First-principles data

| crystal | symmetry | system | theory | result |
|---|---|---|---|---|
| PtSnTe (100) surface | P2₁3 | terminated by SnTe over 2 Pt | r²SCAN | surface energy σ 0.77 J/m2 |
| MoZn₇ (110) surface | Fm3̄m | terminated by half a plane of Zn over MoZn₃ | r²SCAN | work function 4.27 eV |
| Gd2CuO4 | I4/mmm | neutral Cu vacancy, Cu-rich | r²SCAN | energy of formation with atoms fixed at their unrelaxed positions 2.84 eV |
| Rb2SbB3O8 | P21/c | interstitial H | HSE | (+1/-1) transition level above the valence band 3.78 eV; (+1/-1) transition level below the conduction band 1.89 eV |